Simulation summary

Compound, Case, Method, Remark, "Core-level Cu 2p3/2 binding energy (from the Fermi level, calibrated to one measured line) [eV]", Core-level Cu 2p3/2 binding-energy shift (relative to the substrate's own line) [eV]
bare Cu(111), "surface Cu atom (bonded to 9 Cu, and to Ni of the adsorbate; level with the adsorbate-free surface's top heavy atom; one of 3 alike) beside the adsorbed product of the step Ni(CO)4 → Ni(CO)3* + CO*, coverage 1.14 per nm²", RPBE ΔSCF on r2SCAN+rVV10 geometries, "its lab check passed, but had no case like this; the product may have lower forms", 932.64, -0.17